Calculated properties

Formula & Symmetry & System & Method & Remark & Result & measured \\
\hline
Sc3Pd2Ni & P4/mmm, No. 123 & - & r2SCAN & - & unit-cell parameter a 3.221 Å; unit cell dimension c 9.893 Å; volumetric mass density 6.574 g cm⁻³; mean nearest-neighbor separation 2.791 Å; minimum first-shell distance around Sc 2.749 Å; maximum distance from Sc to its first-shell neighbors 3.407 Å & - \\
Ta2O5 & Pmmn, No. 59 & +4.5% biaxial strain in the (001) plane & r2SCAN & - & unit-cell parameter a 4.009 Å; lattice constant b 13.59 Å; unit cell dimension c 3.839 Å; volumetric mass density 7.018 g cm⁻³; mean nearest-neighbor separation 1.972 Å; minimum first-shell distance around O 1.921 Å & unstrained Ta2O5 (phase not stated): density 7.8 g/cm³ \\
AgCNS & R3m, No. 160 & +1.5% uniaxial strain along [1-100] & r2SCAN & - & unit-cell parameter a 4.285 Å; unit cell dimension c 17.41 Å; volumetric mass density 3.027 g cm⁻³; mean nearest-neighbor separation 1.545 Å; minimum first-shell distance around S 1.656 Å; maximum distance from S to its first-shell neighbors 1.656 Å & unstrained AgCNS (C2/c): density 4 g/cm³ \\
spinel MgV2O4 & - & - & r2SCAN & not the ground state & unit-cell parameter a 8.391 Å; volumetric mass density 4.277 g cm⁻³; mean nearest-neighbor separation 1.975 Å; minimum first-shell distance around O 1.957 Å; maximum distance from O to its first-shell neighbors 2.020 Å & a = 8.413 Å (spinel), density 4.246 g/cm³ (spinel, X-ray density) \\